DFT results

With DD-PBE0 on HSE06 geometries, we obtain for a vacancy of Si next to interstitial F in diamond cubic Si (space group Fd-3m) (charge 0, spin 1/2, about Cs symmetry, nucleus: Si with 4 Si at 2.34 to 2.37 Å, 6.06 Å from the atom with the most spin, mean of 2 alike) (remark: the isotropic part lacks core polarization) a Si-29 contact hyperfine constant of -13.3 MHz and a b(²⁹Si) (A∥ = a + 2b) of -2.32 MHz.